First-principles data

Task: estimate the transition-state theory on r²SCAN+rVV10 result for the reaction HfI4 → HfI4* (between the inhibitors) at a full inhibitor layer of ethanol (bound by EtOH → C2H5O* + ½ H2; 5.7 per nm²), less one molecule per cell, on bare Ru(0001) (1.57 nm² cell, gas at 10 Pa) (remark: not checked against measurements; from a constrained structure, not a true saddle; the inhibitors move aside, over an unknown barrier; the top may be a constrained point on the way into the layer; with estimated vibrations).
Answer: log10 of the net rate per site in s⁻¹, ignoring competing reactions (150 °C) 2.5, log10 of the net rate per site in s⁻¹, ignoring competing reactions (250 °C) 1.7 and log10 of the net rate per site in s⁻¹, ignoring competing reactions (350 °C) 1.1

Task: estimate the transition-state theory on r²SCAN+rVV10 result for the reaction [C4H11O3Si]* + Ru(tmm)(CO)3 → [C4H11O3Si]Ru(tmm)(CO)2* + CO (Ru(tmm)(CO)3 = tricarbonyl(trimethylenemethane)ruthenium) at a full inhibitor layer of butyltrihydroxysilane (bound by Si(nBu)(OH)3 + NH2* → SiC4H11O3* + NH3; 3.4 per nm²) on non-crystalline Si3N4 with 4.3 surface NH2 and 4.3 surface NH per square nanometer (cell footprint 1.16 nm², gas pressure set to 10 Pa) (remark: not checked against measurements; its edge-sharing tetrahedra may be unusually reactive; one patch of a glass that a learned potential made; the slab has a lower form; with estimated vibrations).
Answer: log10 of the net rate per site in s⁻¹, ignoring competing reactions (150 °C) -19.3, log10 of the net rate per site in s⁻¹, ignoring competing reactions (250 °C) -15.7 and log10 of the net rate per site in s⁻¹, ignoring competing reactions (350 °C) -13.2

Task: estimate the transition-state theory on r²SCAN+rVV10 result for the reaction BuSH → SBu* + H* (by S-H scission, opening one of the surface's Si-O bonds; BuSH = butanethiol) on SiO2(101) (α-cristobalite, 4.9 Si-H/nm²) (cell footprint 1.63 nm², gas pressure set to 10 Pa) (remark: this method missed its lab check on sticking probabilities; the product can fall back, so it assumes a further step that takes 1 s; with estimated vibrations).
Answer: log10 of the net rate per site in s⁻¹, ignoring competing reactions (150 °C) -25.7, log10 of the net rate per site in s⁻¹, ignoring competing reactions (250 °C) -23.5, log10 of the net rate per site in s⁻¹, ignoring competing reactions (350 °C) -21.9 and log10 of the net rate per site in s⁻¹, ignoring competing reactions (450 °C) -20.8

Task: estimate the transition-state theory on optB88-vdW//r²SCAN+rVV10 result for the reaction Ru(tmm)(CO)3 → Ru(tmm)(CO)2* + CO* (Ru(tmm)(CO)3 = tricarbonyl(trimethylenemethane)ruthenium) at a full inhibitor layer of acetic acid (bound by AcOH → C2H3O2* + ½ H2; 7.4 per nm²), less one molecule per cell, on bare W(110) (1.48 nm² cell, gas at 10 Pa) (remark: not checked against measurements; a lower path may exist; an unconfirmed saddle; the inhibitors move aside, over an unknown barrier; with estimated vibrations).
Answer: log10 of the net rate per site in s⁻¹, ignoring competing reactions (150 °C) -24.1, log10 of the net rate per site in s⁻¹, ignoring competing reactions (250 °C) -20.1 and log10 of the net rate per site in s⁻¹, ignoring competing reactions (350 °C) -17.4

Task: estimate the transition-state theory on r²SCAN+rVV10 result for the reaction MoCl5 → MoCl5* (between the inhibitors) at a full inhibitor layer of bis(dimethylamino)dimethylsilane (bound by SiMe2(NMe2)2 + H* → SiC4H12N* + C2H7N; 1.8 per nm²) on amorphous Al2O3 with 7.2×10¹⁴ OH/cm² (cell footprint 1.11 nm², gas pressure set to 10 Pa) (remark: not checked against measurements; from a constrained structure, not a true saddle; one patch of a glass that a learned potential made; the product can fall back, so it assumes a further step that takes 1 s; the slab has a lower form; the top may be a constrained point on the way into the layer; with estimated vibrations).
Answer: log10 of the net rate per site in s⁻¹, ignoring competing reactions (250 °C) 2.1, log10 of the net rate per site in s⁻¹, ignoring competing reactions (400 °C) -1.8 and log10 of the net rate per site in s⁻¹, ignoring competing reactions (550 °C) -4.3

Task: estimate the transition-state theory on HSE06-D3(BJ)//r²SCAN+rVV10 result for the reaction O-H* + HfCp2Cl2 → O-Hf(C5H5)Cl2* + CpH (HfCp2Cl2 = dichlorobis(cyclopentadienyl)hafnium) at a full inhibitor layer of (dimethylamino)trimethylsilane (bound by SiMe3(NMe2) + H* → SiC3H9* + C2H7N; 2.5 per nm²), less one molecule per cell, on amorphous HfO2 with 6.7×10¹⁴ OH/cm² (cell footprint 1.19 nm², gas pressure set to 10 Pa) (remark: not checked against measurements; from a constrained structure, not a true saddle; one patch of a glass that a learned potential made; other bonds change too; with estimated vibrations).
Answer: log10 of the net rate per site in s⁻¹, ignoring competing reactions (150 °C) -19.0, log10 of the net rate per site in s⁻¹, ignoring competing reactions (250 °C) -15.0 and log10 of the net rate per site in s⁻¹, ignoring competing reactions (350 °C) -12.9

Task: estimate the transition-state theory on rev-vdW-DF2//r²SCAN+rVV10 result for the reaction [C4H11O3Si]* + Ru(tmm)(CO)3 → [C4H11O3Si]Ru(tmm)(CO)2* + CO (Ru(tmm)(CO)3 = tricarbonyl(trimethylenemethane)ruthenium) at a full inhibitor layer of butyltrihydroxysilane (bound by Si(nBu)(OH)3 → SiC4H11O3* + ½ H2; 5.6 per nm²), less one molecule per cell, on pristine TiN(100) (cell footprint 1.78 nm², gas pressure set to 10 Pa) (remark: not checked against measurements; from a constrained structure, not a true saddle; the final products' energy is unknown; with estimated vibrations).
Answer: log10 of the net rate per site in s⁻¹, ignoring competing reactions (150 °C) -47.9, log10 of the net rate per site in s⁻¹, ignoring competing reactions (250 °C) -39.2 and log10 of the net rate per site in s⁻¹, ignoring competing reactions (350 °C) -33.3

Task: estimate the transition-state theory on r²SCAN+rVV10 result for the reaction Ru(EtCp)2 → Ru(EtCp)* + EtCp* (Ru(EtCp)2 = bis(ethylcyclopentadienyl)ruthenium) at a full inhibitor layer of iodoethane (bound by EtI → C2H5* + I*; 2.7 per nm²), less one molecule per cell, on bare Cu(111) surface (cell footprint 1.48 nm², gas pressure set to 10 Pa) (remark: not checked against measurements; an unconfirmed saddle; the inhibitors move aside, over an unknown barrier; with estimated vibrations).
Answer: log10 of the net rate per site in s⁻¹, ignoring competing reactions (150 °C) -15.8, log10 of the net rate per site in s⁻¹, ignoring competing reactions (250 °C) -12.9 and log10 of the net rate per site in s⁻¹, ignoring competing reactions (350 °C) -11.0